First-principles data

compound & system & functional & remark & result \\
\hline
aqueous Si–N bond cleavage in Si(NH$_2$)$_3$-N(SiH$_3$)$_2$ (Si3N4 cluster model) by H2O with the assistance of H$_3$PO$_4$ & 3 further explicit waters, etchant at 1 mol/L, an alternative to the lowest path found, associative path & r²SCAN-D4/SMD//B3LYP-D4 & this method missed its lab check; ωB97M-V's Si-N barriers are far below those from measured etch rates & Gibbs energy barrier at 25 °C (largest rise from the reactants or any minimum reached first) 89.7 kJ/mol \\
oxidation of the Ga–As bond in the GaAs cluster model Ga(OH)$_2$(H$_2$O)-AsH$_2$ by H$_2$O$_2$ in aqueous solution & no further explicit waters, etchant at 1 mol/L, multistep oxidation & ωB97M-V/C-PCM//B3LYP-D4 & this method missed its lab check; B3LYP-D4 and ωB97M-V disagree, so the saddle may be misplaced; probably too high, as this functional overestimates saddles with a long O-O bond; the metal has fewer neighbors than in many solids, so may react far more easily than its film; the metal may hold too few waters; ωB97M-V's barriers on metals are below measured ones & Gibbs energy barrier at 25 °C (largest rise from the reactants or any minimum reached first) 123.9 kJ/mol; log10 of the Eyring rate per bond in s⁻¹ (25 °C, 1 mol/L of etchant) -8.9 \\
Si-H bond cleavage in Si(GeH$_3$)$_2$(SiH$_3$)-H (SiGe cluster model) by aqueous OH⁻ & 3 further explicit waters, etchant at 1 mol/L, associative path & r²SCAN-D4/SMD//B3LYP-D4 & this method missed its lab check & Gibbs energy barrier at 25 °C (largest rise from the reactants or any minimum reached first) 72.3 kJ/mol; log10 of the Eyring rate per bond in s⁻¹ (25 °C, 1 mol/L of etchant) 0.1 \\
Ge-Ge scission by HF$_2$⁻(aq) (Ge model cluster: GeF$_3$-GeH$_3$) & 3 further explicit waters, etchant at 1 mol/L, associative path & LC-ωPBE-D3(BJ)/SMD//B3LYP-D4 & this method missed its lab check; B3LYP-D4 and ωB97M-V disagree, so the saddle may be misplaced; ωB97M-V's barriers for Ge and SiGe are far above those from measured etch rates & Gibbs energy barrier at 25 °C (largest rise from the reactants or any minimum reached first) 146.8 kJ/mol; log10 of the Eyring rate per bond in s⁻¹ (25 °C, 1 mol/L of etchant) -12.9 \\
In–P bond scission in In(OH)$_2$(H$_2$O)-PH$_2$, a molecular model of InP, via acidic hydrolysis with H$_3$O⁺ in water & 3 further explicit waters, etchant at 1 mol/L, hydrolysis & PBE0-D3(BJ)/SMD//B3LYP-D4 & this method missed its lab check; the metal has fewer neighbors than in many solids, so may react far more easily than its film; the metal may hold too few waters; ωB97M-V's barriers on metals are below measured ones & Gibbs energy barrier at 25 °C (largest rise from the reactants or any minimum reached first) 80.2 kJ/mol; log10 of the Eyring rate per bond in s⁻¹ (25 °C, 1 mol/L of etchant) -1.3 \\
aqueous Ge–O bond hydrolysis in the SiGe oxide cluster model GeF$_3$-OSiH$_3$ & 3 further explicit waters, in pure water, an alternative to the lowest path found, associative path & PBE0-D3(BJ)/SMD//B3LYP-D4 & this method missed its lab check; rough, as a constrained structure stands in for a saddle & Gibbs energy barrier at 25 °C (largest rise from the reactants or any minimum reached first) 44.8 kJ/mol \\
the aqueous cleavage of the Si-O bond of Si(OH)3-OSiH3 (a cluster model of SiO2) by H2PO4⁻ & 3 further explicit waters, etchant at 1 mol/L, associative path & LC-ωPBE-D3(BJ)/SMD//B3LYP-D4 & this method missed its lab check & Gibbs energy barrier at 25 °C (largest rise from the reactants or any minimum reached first) 64.2 kJ/mol; log10 of the Eyring rate per bond in s⁻¹ (25 °C, 1 mol/L of etchant) 1.5 \\
the aqueous cleavage of the Si-Si bond of Si(SiH3)(OH)2-SiH3 (a cluster model of silicon) by water (helped by ethylenediamine) & 3 further explicit waters, etchant at 1 mol/L, associative path & r²SCAN-D4/SMD//B3LYP-D4 & this method missed its lab check & Gibbs energy barrier at 25 °C (largest rise from the reactants or any minimum reached first) 52.1 kJ/mol; log10 of the Eyring rate per bond in s⁻¹ (25 °C, 1 mol/L of etchant) 3.7 \\
Si–O bond cleavage in Si(OH)$_3$-OSi(OH)$_3$ (a cluster model of SiO$_2$) by HF$_2$⁻ in aqueous solution & no further explicit waters, etchant at 1 mol/L, associative path & DLPNO-CCSD(T)/CBS//B3LYP-D4 plus ωB97M-V/SMD solvation & this method missed its lab check; with so few waters the separated reactants lie too high, so the etchant seems too reactive & Gibbs energy barrier at 25 °C (largest rise from the reactants or any minimum reached first) 40.9 kJ/mol; log10 of the Eyring rate per bond in s⁻¹ (25 °C, 1 mol/L of etchant) 5.6 \\
aqueous cleavage of the Sn-O bond of Sn(CH3)(OH)2-OSn(OH)2CH3 (a cluster model of a tin-oxo resist) by acetic acid & 3 further explicit waters, etchant at 1 mol/L, a path on which the metal first binds the new group & PBE0-D3(BJ)/SMD//B3LYP-D4 & this method missed its lab check; rough, as its top isn't a saddle; the metal has fewer neighbors than in many solids, so may react far more easily than its film; the metal may hold too few waters; ωB97M-V's barriers on metals are below measured ones; forms with a further bridge, which can be much lower, were left out & Gibbs energy barrier at 25 °C (largest rise from the reactants or any minimum reached first) 21.9 kJ/mol; log10 of the Eyring rate per bond in s⁻¹ (25 °C, 1 mol/L of etchant) 9.0 \\
the aqueous oxidation of the Si-Si bond of SiH(OH)-SiH2 in the ring SiH(OH)(SiH2)3 (a cluster model of amorphous silicon) by HO2⁻ & 3 further explicit waters, etchant at 1 mol/L, multistep oxidation & ωB97M-V/SMD//B3LYP-D4 & this method missed its lab check & Gibbs energy barrier at 25 °C (largest rise from the reactants or any minimum reached first) 20.2 kJ/mol; log10 of the Eyring rate per bond in s⁻¹ (25 °C, 1 mol/L of etchant) 9.3 \\
the aqueous cleavage of the Si-C bond of Si(OH)3-CH(SiH3)2 (a cluster model of SiC or SiCO) by acid hydrolysis with H3O⁺ & 3 further explicit waters, etchant at 1 mol/L, an alternative to the lowest path found, direct path with no adduct & ωB97M-V/SMD//B3LYP-D4 & this method missed its lab check; probably too high, as the hydronium must stay beside the bond & Gibbs energy barrier at 25 °C (largest rise from the reactants or any minimum reached first) 178.1 kJ/mol \\
the aqueous oxidation of the Si-Si bond of Si(SiH3)F2-SiH3 (a cluster model of silicon) by H2O2 with NH3 & 3 further explicit waters, etchant at 1 mol/L, its parts already together, multistep oxidation & LC-ωPBE-D3(BJ)/SMD//B3LYP-D4 & this method missed its lab check & Gibbs energy barrier at 25 °C (largest rise from the reactants or any minimum reached first) 50.0 kJ/mol; log10 of the Eyring rate per bond in s⁻¹ (25 °C, 1 mol/L of preassociated etchant) 4.0 \\
Si–Si bond oxidation in SiF$_3$-SiH$_3$ (Si cluster model) by aqueous HO$_2$⁻ & 3 further explicit waters, etchant at 1 mol/L, an alternative to the lowest path found, multistep oxidation & r²SCAN-D4/SMD//B3LYP-D4 & this method missed its lab check & Gibbs energy barrier at 25 °C (largest rise from the reactants or any minimum reached first) 48.1 kJ/mol \\
In–N bond cleavage in In(OH)F(H$_2$O)-NHIn(OH)$_2$(H$_2$O) (a cluster model of InN) by HCl in aqueous solution & 3 further explicit waters, etchant at 1 mol/L, its parts already together, a path on which the metal first binds the new group & LC-ωPBE-D3(BJ)/SMD//B3LYP-D4 & this method missed its lab check; the metal has fewer neighbors than in many solids, so may react far more easily than its film; the metal may hold too few waters; ωB97M-V's barriers on metals are below measured ones; forms with a further bridge, which can be much lower, were left out & Gibbs energy barrier at 25 °C (largest rise from the reactants or any minimum reached first) 72.1 kJ/mol; log10 of the Eyring rate per bond in s⁻¹ (25 °C, 1 mol/L of preassociated etchant) 0.2 \\
the aqueous cleavage of the Si-N bond of Si(OH)-NH at a corner of the cage Si4(NH)6, whose other corners bear H (a cluster model of silicon nitride) by OH⁻ & 3 further explicit waters, etchant at 1 mol/L, associative path & r²SCAN-D4/SMD//B3LYP-D4 & this method missed its lab check; ωB97M-V's Si-N barriers are far below those from measured etch rates & Gibbs energy barrier at 25 °C (largest rise from the reactants or any minimum reached first) 63.6 kJ/mol; log10 of the Eyring rate per bond in s⁻¹ (25 °C, 1 mol/L of etchant) 1.6 \\